We ran r2SCAN meta-GGA on TiTaSi2 (Pmc21, orthorhombic) (2 + 2 superlattice) and found that its volume is 14.9 Å³/atom. We ran r2SCAN meta-GGA on KCuC2 (P42/mmc) and found that its formation energy is 0.18 eV/atom.